At the non-spin-polarized r2SCAN+rVV10//rev-vdW-DF2 level, the reaction SiF2I* → SiF2* + I* on MnP-type RhSi(011) (remark: the same calculation in rev-vdW-DF2 missed its lab check; these minima needn't be the lowest) shows a forward barrier from the local minimum just before the transition state of 0.008 eV and a reverse barrier from the local minimum just after the transition state of 0.356 eV.